Simulation summary

We ran DFT-PBEsol on GdFe4Al8 (No. 139) (-1.6% (001) biaxial strain) and found that its calculated VBM–CBM gap is 0.00 eV.
When ordered Sn0.2Si0.8C (No. 156) (-3.6% biaxial strain in (0001), no Poisson relaxation) is calculated with PET-OMat-S (machine-learned potential) (remark: without LO-TO splitting), the highest-frequency Γ mode without LO–TO splitting is 946 cm^-1.
We ran rev-vdW-DF2 on MoSn3S8 (Pm) and found that its volumetric mass density is 4.423 g/cm3, its mean distance to the closest neighbouring atom is 2.498 angstrom, its a is 6.458 angstrom, its lattice constant b is 3.578 angstrom, its cell length c is 11.51 angstrom and its conventional unit cell angle β is 90.84 degrees.
When a sheet of carbon (uniaxial ε = -3% along the shortest lattice translation) is calculated with GFN1-xTB (tight binding) (remark: without LO-TO splitting), the highest-frequency Γ mode without LO–TO splitting is 1580 cm^-1.
We ran CHGNet 0.3.0 (machine-learned potential) on chalcopyrite magnesium silicon nitride (No. 122) and found that its ΔE (vs. Pna21 phase) is 22.71 meV atom⁻¹.
When AlB7N8 (No. 187) is calculated with r²SCAN+D3(BJ), the atomic volume is 9.8 Å³/atom.
We ran DFT (LDA) on wurtzite cadmium selenide (No. 186) (uniaxially strained by +3% along [11-20]) (remark: without LO-TO splitting) and found that its highest-frequency Γ mode without LO–TO splitting is 191 cm^-1.
We ran DFT (LDA) on TaAl (No. 65) and found that its calculated VBM–CBM gap is 0.00 eV. As measured, TaAl (phase not stated) has a band gap of 0 eV (metallic, no gap).
When Cs2SrSnCl6 (No. 123) is calculated with DFT-PBEsol, the lowest ω_opt(Γ) (< 0 if imaginary) is -54.38 cm^-1.
We ran PBE0@PBE on a sheet of aluminum nitride and found that its calculated VBM–CBM gap is 4.78 eV.
We ran HSE06@PBE on a sheet of germanium phosphide (biaxial in-plane strain ε = +2.4%) and found that its calculated direct band gap is 2.338 eV.
When Lu2CH2 (No. 119) is calculated with PBE0, the calculated direct band gap is 2.823 eV.
When ordered Ta0.5Nb0.5P (No. 25) is calculated with optB86b-vdW, the calculated VBM–CBM gap is 0.00 eV.
We ran SevenNet-l3i5 (machine-learned potential) on lithium scandate (No. 166) and found that its atomic volume is 10.4 Å³/atom.
We ran DFT (r2SCAN) on CuAu-ordered In0.5Ga0.5Sb (+3.6% shear deformation between [110] and [001]) (remark: doubtful: so small a gap may close between the k-points) and found that its calculated VBM–CBM gap is 0.02 eV. Measurements on unstrained In0.5Ga0.5Sb (alloy, F-43m) find a band gap of 0.34 eV.
When zabuyelite (lithium carbonate) (No. 15) (-2.25% (100) biaxial strain) is calculated with DFT-PBE, the strain energy Es is 3.693 meV atom⁻¹ and the average in-plane stress (tensile positive) is -2.264 GPa.
We ran bond-order (force field) on ordered Zn0.5Cd0.5Te (No. 160) and found that its atomic volume is 30.7 Å³/atom.
We ran hybrid DFT (HSE06) on ordered Ti0.25Zr0.75O2 (No. 139) (at 4 GPa) and found that its calculated VBM–CBM gap is 3.37 eV.
When B2 MnRh is calculated with DFT-PBEsol, the magnetic moment is 2.02 μB per atom.
When WTaSeTe3 (No. 6) is calculated with PBE+D3(BJ), the average DOS within approximately ±0.4 eV of the Fermi level is 0.412 states/eV per atom.
We ran PBE+D3(BJ) on GaB5N3Sb3 (C2) and found that its volumetric mass density is 4.029 g/cm3, its mean distance to the closest neighbouring atom is 1.701 angstrom, its a is 8.862 angstrom, its lattice constant b is 5.068 angstrom, its cell length c is 9.898 angstrom and its conventional unit cell angle β is 100.1 degrees.
When ordered Ba0.5Sr0.5O (No. 123) (at 12 GPa) is calculated with DFT-PBEsol, the volume change is -10.52 %.
When GaB3N2P2 (No. 38) (at 4.5 GPa) is calculated with DFT-PBEsol, the first-shell N bond distance (max.) is 1.859 angstrom and the volume change is -2.527 %.
We ran SCAN on zinc-blende beryllia (remark: without LO-TO splitting) and found that its highest-frequency Γ mode without LO–TO splitting is 719 cm^-1. In experiments on BeO (bromellite, P63mc), the highest zone-centre phonon is 1097 cm⁻¹ (Raman).